DFT results

- Y<sub>3</sub>RhTe (P2<sub>1</sub>/m, monoclinic): r²SCAN+rVV10 interband ε2 (0.5 eV) 47, interband ε2 (0.75 eV) 24, interband ε2 (1 eV) 23, interband ε2 (1.25 eV) 17, interband ε2 (1.5 eV) 14, interband ε2 (2 eV) 9.0
- CaPd5Sn3 (Cmcm): r²SCAN nearest neighbours (Pd–Sn) 2.58 Å, nearest neighbours (Ca–Pd) 3.32 Å
- BaB<sub>2</sub>O<sub>4</sub> (Imma, orthorhombic): r²SCAN shifted to the HSE06 gap refractive index at 589 nm (along a) 1.72, refractive index at 589 nm (along b) 1.73, refractive index at 589 nm (along c) 1.74; vs experimental value: BaB2O4 (β, R3c): refractive index 1.657 (single crystal, at 1064 nm, in the basal plane), refractive index 1.542 (single crystal, along c)
- Ni(CH3O2N2)2·2H2O (C2/c): HSE sizes of the largest moments within atomic spheres (Ni) 1.71 μB